β-Ga2O3 (space group C2/m), Te on O's site, on the O site with 4 Ga neighbours at a mean 2.01 Å, net spin 0 μB at charge +6 and 1 μB at charge +5, in a metastable form at charge +5 / HISS (remark: it has rearranged away from the named sites; the same atoms are lower as another defect; one charge is never the lowest (negative U); an unsure charge correction) / ΔQ (+6/+5): 5.05 amu^½ Å / peak atomic displacement for the +6/+5 charge-state pair: 0.64 angstrom
α-quartz SiO2 (space group P3221), Hf on Si's site next to a vacancy of O, net spin 1 μB at charge +1 and 0 μB at charge 0 / r²SCAN (remark: one charge is never the lowest (negative U)) / ΔQ (+1/0): 2.56 amu^½ Å / peak atomic displacement for the +1/0 charge-state pair: 0.31 angstrom
4H-silicon carbide, Ni in an interstitial position, total spin moment of 1 μB in the +1 charge state and 0 μB in the 0 charge state / r²SCAN / ΔQ (+1/0): 1.20 amu^½ Å / peak atomic displacement for the +1/0 charge-state pair: 0.13 angstrom
β-silicon nitride (space group No. 176), Pt substituting for Si, total spin moment of 0 μB in the -2 charge state and 1 μB in the -3 charge state / HSE (remark: the spin is unsure) / ΔQ (-2/-3): 4.46 amu^½ Å / peak atomic displacement for the -2/-3 charge-state pair: 0.59 angstrom
monoclinic HfO2 (space group P21/c), N on O's site, on the O site with 3 Hf neighbours at a mean 2.08 Å, net spin 1 μB at charge +2 and 0 μB at charge +1, in a metastable form at charge +1 / HSE (remark: it has rearranged away from the named sites; one charge is never the lowest (negative U)) / ΔQ (+2/+1): 4.83 amu^½ Å / peak atomic displacement for the +2/+1 charge-state pair: 0.45 angstrom
wurtzite GaN (space group P63mc), K on Ga's site, net spin 0 μB at charge +2 and 1 μB at charge +1 / HSE (remark: the spin is unsure; may be a broken-symmetry spin state) / ΔQ (+2/+1): 2.31 amu^½ Å / peak atomic displacement for the +2/+1 charge-state pair: 0.19 angstrom
wurtzite aluminum nitride (space group No. 186), H in an interstitial position, total spin moment of 1 μB in the 0 charge state and 0 μB in the -1 charge state / r²SCAN (remark: one charge is never the lowest (negative U)) / ΔQ (0/-1): 1.48 amu^½ Å / peak atomic displacement for the 0/-1 charge-state pair: 0.18 angstrom
alpha-Al2O3 (space group R-3c), S on O's site, net spin 1 μB at charge +3 and 0 μB at charge +2, in a metastable form at charge +2 / HISS (remark: it has rearranged away from the named sites; one charge is never the lowest (negative U)) / ΔQ (+3/+2): 6.78 amu^½ Å / peak atomic displacement for the +3/+2 charge-state pair: 0.80 angstrom
monoclinic HZO (HfZrO4) (space group No. 7), vacant Zr site, total magnetic moment 1 μB for q = -3 and 0 μB for q = -4, metastable configuration at q = -4 / HISS (remark: one charge is never the lowest (negative U)) / ΔQ (-3/-4): 3.34 amu^½ Å / peak atomic displacement for the -3/-4 charge-state pair: 0.27 angstrom
diamond cubic silicon (space group No. 227), Ti in an interstitial position, total spin moment of 2 μB in the +2 charge state and 3 μB in the +1 charge state / r²SCAN (remark: one charge would lose its carrier to a band; this level is far from its measurements) / ΔQ (+2/+1): 0.79 amu^½ Å / peak atomic displacement for the +2/+1 charge-state pair: 0.06 angstrom
interstitial H near the interface of Si0.5Ge0.5 strained to Si(001), 0.0 Å into the Si from interface 1, bonded to 1 Ge + 1 Si at charge +1, bonded to 1 Si at charge -1 / HSE (remark: one site in one model; this method missed its lab check; includes rebonding) / ΔQ (+1/-1): 6.8 amu^½ Å
interstitial H near the interface of amorphous HfO2 on monolayer MoS2, 0.2 Å into the amorphous HfO2 from interface 1, bonded to 1 O at charge +1, bonded to 1 Hf at charge -1 / HSE06+D3(BJ) (remark: one site in one model; one charge is only metastable; this method missed its lab check; includes rebonding) / ΔQ (+1/-1): 18.3 amu^½ Å